Computed values

* GeZrO4 in Cmmm: GGA-PBEsol Debye temperature from elastic wave velocities 648.1 K, harmonic average of the effective mass of holes over crystal directions 1.686 m₀
* Sn2CGe in No. 115: r²SCAN Debye temperature from elastic wave velocities 326.8 K
* Ga6PAs2Sb3 in No. 6: PET-OMat-S (machine-learned potential) Debye temperature from elastic wave velocities 281.3 K
* cubic CaMnO3, pressure: 2.5 GPa: GGA-PBEsol Debye temperature from elastic wave velocities 744.5 K [observed: CaMnO3 (Pnma) at ambient pressure: Debye temperature 648 K (calorimetric, from fit to heat capacity near 200 K)]